First-principles data

Au4 Mn2 Pd3 in C2/m / BLYP (remark: not the ground state) / theoretical band gap 0.0 eV
Al5 Co4 Fe1 in P4/mmm / EAM (force field) / lowest optical phonon at the zone centre (negative if imaginary) 78.59 cm⁻¹
Mn2 Se3 V1 in Pm, neutral selenium vacancy (Vac_Se) (next to 3 Mn and 1 V), calculated in a cell of 24 atoms / rVV10 / mean outward shift of the defect site's first shell of neighbours -0.132 Å / largest shift of a host atom 0.369 Å
Ag1 Ba1 Si1, (112̄0) slab, ca. 11 Å thick, in the ordered crystal's own setting, outermost Ag sites occupied by Au / HSE06 hybrid DFT / work function 3.2 eV
Cu1 Rh9 Ti2 in P4/mmm, neutral titanium vacancy (VTi), calculated in a cell of 48 atoms / DFT (PBEsol) / density of states within about 0.4 eV of the Fermi level 1.023 states/eV per atom
Ge1 S1 Y1(101) in P4/nmm, 6.9 Å thin film / r2SCAN meta-GGA / mean distance to the nearest neighbour 2.587 Å / distance between the film's outermost nuclei 5.902 Å / shortest distance between two atoms 2.390 Å
C5 Hf2 Zr3 in C2/m, boron replacing carbon (BC) (next to 4 Hf and 2 Zr), site fraction 1/15 / r2SCAN meta-GGA / lattice constant a 11.01 Å / lattice constant b 3.318 Å / lattice constant c 8.132 Å / mean distance from the doped site to its 6 nearest neighbours 2.383 Å / change in volume per atom 0.678 %
Mo1 Ta2(110) in I4/mmm, 6.8 Å thin film / HSE06 hybrid DFT / density of states within about 0.2 eV of the Fermi level 0.802 states/eV per atom
Br2 Cl2 Fr3 K1 in Cmmm / HSE06 hybrid DFT / volume 46 Å³/atom
Cs2 H6 In1 Na1 in Fm3̄m, neutral indium vacancy (VIn), calculated in a cell of 40 atoms / DFT (PBEsol) (remark: doubtful: the moment doesn't fit the electron count, so bands are partly filled on this k-mesh) / theoretical widest gap near the Fermi level 1.517 eV / theoretical gap between filled and empty levels 0.000 eV
Cu4 Ga1 Pt1(112̄0) in P3̄m1, 4.1 Å thin film / DFT (PBEsol) / surface energy 1.4 J/m2
ditungsten trinitride, carbon replacing nitrogen (CN) (3-fold site) in a sheet, site fraction 1/21 / HSE06 hybrid DFT (remark: doubtful: the cell isn't fully relaxed) / work function 7.4 eV